cubic BAs (F-43m), Bi on B's site, in its lowest form at each charge | DFT (r2SCAN) (remark: not checked against measurements) | isotropic elastic dipole in charge state +1 with the Fermi level at the VBM (positive for lattice expansion): 26.0 eV